Computed values

1. tetragonal MoPt4 [I4/mmm]: WC D(E) averaged from about 0.4 eV below to about 0.4 eV above E_F 1.044 states/eV per atom
2. cubic Ru9Zn7Sb8 [Fm-3m], In replacing Zn (In_{Zn}) (8-fold site), 1 in 7: PBEsol D(E) averaged from about 0.4 eV below to about 0.4 eV above E_F 0.490 states/eV per atom
3. monoclinic Ba2Ti6O13 [C2/m], La replacing Ti (La_{Ti}) (site 3 of 3), 1 in 12: r2SCAN D(E) averaged from about 0.4 eV below to about 0.4 eV above E_F 0.272 states/eV per atom
4. Sc3In5 [Cmmm]: PBEsol D(E) averaged from about 0.4 eV below to about 0.4 eV above E_F 0.631 states/eV per atom